First-principles data

Task: estimate the TM result for the (100) surface plane of Cu3Ag4 [C2/m, monoclinic] (thickness t = 9.4 Å) (remark: doubtful: it includes the strain energy of another functional's geometry).
Answer: surface energy 1.5 J/m²

Task: estimate the r2SCAN+SOC result for La substituting for Y in Y3Ni2AuIn3 [P31m] (1 in 9).
Answer: electronic DOS in a window of about ±0.4 eV centered on the Fermi energy 0.589 states/eV per atom

Task: estimate the r2SCAN result for SrRuNiSi2 [I-4m2].
Answer: unit cell dimension a 4.017 angstrom and length of lattice vector c 10.83 angstrom

Q: What does r2SCAN+rVV10 give for Pd substituting for Mn in AlB2-type MnB2 [P6/mmm] (1 in 8) (remark: not the ground state)?
A: The electronic DOS in a window of about ±0.4 eV centered on the Fermi energy is 0.383 states/eV per atom, the spin polarisation near the Fermi level is 55.50 %, the total magnetization of the cell is 20.95 Bohr magnetons and the maximum local spin moment is 3.145 Bohr magnetons.

Q: What does r2SCAN give for a manganese substitutional on copper (Mn_{Cu}) (site 3 of 6) in Cu5NiPt2 [P-4m2, tetragonal] (doped with 10% manganese)?
A: The unit cell dimension a is 3.698 angstrom, the length of lattice vector c is 14.72 angstrom, the average bond length at the dopant site (12 nearest neighbors) is 2.642 angstrom and the volume change per atom is 1.741 %.

Q: What does PET-OMat-S (machine-learned potential) give for a neutral indium vacancy defect (Vac_{In}) (site 3 of 6) in In2NP [Cm, monoclinic] (36 atoms per supercell, pure elements as reference)?
A: The formation energy is 4.3 eV.

Task: estimate the r2SCAN result for PtLa2As2 [P63/mmc, hexagonal].
Answer: unit cell dimension a 4.376 angstrom and length of lattice vector c 15.35 angstrom

Task: estimate the MGGAC result for Ga5Fe2Ba [C2/m, monoclinic].
Answer: net magnetization 0.5 μB/atom

Q: What does WC give for the (110) surface plane of AlRh2Mg [P4/mmm, tetragonal] (thickness t = 4.2 Å)?
A: The electronic DOS in a window of about ±0.2 eV centered on the Fermi energy is 0.623 states/eV per atom.

Q: What does PBEsol give for a (110) film of TaInBaO5 (ca. 11 Å thick, in the ordered crystal's own setting, outermost Ba sites occupied by Ca)?
A: The IP is 6.4 eV.

Q: What does PBEsol+DMFT give for SnBe3Ru8Cr4 [Pm-3m, cubic]?
A: The largest lasting magnetic moment of any d shell in the paramagnetic regime is 1.011 Bohr magnetons, the highest instantaneous on-site magnetic moment of the d electrons is 2.175 Bohr magnetons and the quasiparticle mass renormalisation is 1.753.

Task: estimate the optPBE-vdW result for TiPd2In [P63/mmc] (remark: doubtful: it includes the strain energy of another functional's geometry).
Answer: formation energy per atom -0.5 eV/atom